Calculations on AlTiGeN in P-6m2 with rev-vdW-DF2 yield a unit-cell parameter a of 3.069 Å, a c-axis length of 16.14 Å, a ρ_calc of 4.074 g/cc, an average nearest-neighbour interatomic distance of 2.372 Å, a min. Al–1NN distance of 2.788 Å and a largest Al–ligand distance in the first coordination shell of 3.069 Å.
Calculations on SiCN2H5BrCl2 in Pmm2 (at 1.5 GPa) with rev-vdW-DF2 yield a unit-cell parameter a of 5.345 Å, a unit-cell edge length b of 5.664 Å, a c-axis length of 5.568 Å, a ρ_calc of 2.206 g/cc, an average nearest-neighbour interatomic distance of 1.501 Å and a min. C–1NN distance of 1.091 Å.
Calculations on AlCu in #187 (uniaxially strained by +2% along [1-100]) with PBEsol yield a unit-cell parameter a of 2.795 Å, a c-axis length of 4.029 Å, a ρ_calc of 5.596 g/cc, an average nearest-neighbour interatomic distance of 2.570 Å, a min. Al–1NN distance of 2.570 Å and a largest Al–ligand distance in the first coordination shell of 2.795 Å. When unstrained AlCu (body-centered orthorhombic) is measured, the density is 5.13 g/cm³.
Calculations on ordered Ba0.5Sr0.5HfO3 in #123 (uniaxially strained by -1% along [010]) with PBE yield a unit-cell parameter a of 4.156 Å, a c-axis length of 8.352 Å, a ρ_calc of 7.803 g/cc, an average nearest-neighbour interatomic distance of 2.243 Å, a min. Hf–1NN distance of 2.058 Å and a largest Hf–ligand distance in the first coordination shell of 2.118 Å.
Calculations on ordered PbTe0.5S0.5 in #166 with PBE yield a unit-cell parameter a of 4.438 Å, a c-axis length of 21.76 Å, a ρ_calc of 7.706 g/cc, an average nearest-neighbour interatomic distance of 3.089 Å, a min. S–1NN distance of 3.036 Å and a largest S–ligand distance in the first coordination shell of 3.036 Å.
With PBEsol, we obtain for L10 NiFe (-1.2% equibiaxial strain in (001)) a unit-cell parameter a of 2.446 Å, a c-axis length of 3.584 Å, a ρ_calc of 8.869 g/cc, an average nearest-neighbour interatomic distance of 2.446 Å, a min. Ni–1NN distance of 2.446 Å and a largest Ni–ligand distance in the first coordination shell of 2.491 Å. When unstrained NiFe (tetrataenite, P4/mmm) is measured, the density is 8.275 g/cm³ (calculated from cell). When unstrained NiFe (tetrataenite, tetraauricupride type, P4/mmm) is measured, a = 2.533, c = 3.582 Å (primitive tetragonal cell, Z=1).
With PBE+U, we obtain for La3MnPbO8 in #63 a unit-cell parameter a of 5.883 Å, a unit-cell edge length b of 18.16 Å and a c-axis length of 7.930 Å.
Calculations on TiSn2Se6 in #148 (-1% equibiaxial strain in (0001)) with PBE+D3(BJ) yield a unit-cell parameter a of 6.510 Å, a c-axis length of 17.46 Å, a ρ_calc of 5.902 g/cc, an average nearest-neighbour interatomic distance of 2.611 Å, a min. Sn–1NN distance of 2.717 Å and a largest Sn–ligand distance in the first coordination shell of 2.718 Å.
With PBE, we obtain for Al4As3PO16 in #82 (uniaxially strained by +1.5% along [001]) a unit-cell parameter a of 7.237 Å, a c-axis length of 15.43 Å, a ρ_calc of 2.546 g/cc, an average nearest-neighbour interatomic distance of 1.679 Å, a min. Al–1NN distance of 1.756 Å and a largest Al–ligand distance in the first coordination shell of 1.767 Å.
With PBE, we obtain for PtNiSi2 in #31 a unit-cell parameter a of 3.523 Å, a unit-cell edge length b of 5.402 Å, a c-axis length of 5.836 Å, a ρ_calc of 9.267 g/cc, an average nearest-neighbour interatomic distance of 2.366 Å and a min. Ni–1NN distance of 2.371 Å.
Calculations on ordered HgS0.6Se0.2Te0.2 in #160 with PBEsol yield a unit-cell parameter a of 4.282 Å, a c-axis length of 52.74 Å, a ρ_calc of 7.769 g/cc, an average nearest-neighbour interatomic distance of 2.592 Å, a min. Hg–1NN distance of 2.540 Å and a largest Hg–ligand distance in the first coordination shell of 2.821 Å.
Calculations on ordered Sn0.5Si1.5GeC in #8 (uniaxially strained by +1% along [001]) with PBEsol yield a unit-cell parameter a of 11.88 Å, a unit-cell edge length b of 3.563 Å, a c-axis length of 6.376 Å, a ρ_calc of 4.633 g/cc, an average nearest-neighbour interatomic distance of 2.070 Å and a min. C–1NN distance of 1.876 Å.
Calculations on wurtzite BN with PBEsol yield a unit-cell parameter a of 2.540 Å, a c-axis length of 4.202 Å, a ρ_calc of 3.510 g/cc, an average nearest-neighbour interatomic distance of 1.559 Å and a shortest distance between boron and a neighbouring atom of 1.559 Å. Experimentally, it has a = 2.553, c = 4.228 Å (wurtzite, XRD) and a density of 3.48 g/cm³ (wurtzite, 300 K).
With PBE+U, we obtain for EuY2Se4 in Pnma a unit-cell parameter a of 12.59 Å, a unit-cell edge length b of 4.146 Å and a c-axis length of 14.98 Å.
With PBE+U, we obtain for Cu3Cr2NiO6 in #12 a unit-cell parameter a of 5.267 Å, a unit-cell edge length b of 9.126 Å, a c-axis length of 5.980 Å and a β angle of the conventional unit cell of 107.1 degrees.
Calculations on ScVBr6 in P-31m (+1% uniaxial strain along [1-100]) with rVV10 yield a unit-cell parameter a of 6.570 Å, a c-axis length of 6.387 Å, a ρ_calc of 4.027 g/cc, an average nearest-neighbour interatomic distance of 2.586 Å, a min. V–1NN distance of 2.573 Å and a largest V–ligand distance in the first coordination shell of 2.576 Å.